First-principles data

Calculations on Al$_2$SSe$_2$ (C2/m, monoclinic) with DFT (PBEsol) (remark: doubtful) yield a m$_e$* of 0.39 m0. Calculations on In2Ga2S5Se (C2) with DFT (r2SCAN) yield a m$_e$* of 0.08 m0. With vdW-DF3-opt2, we obtain for AlFHgS (P3m1, trigonal) a m$_e$* of 0.33 m0. With DFT (PBEsol), we obtain for In$_2$O$_6$SnSr (R3, rhombohedral) a m$_e$* of 0.22 m0.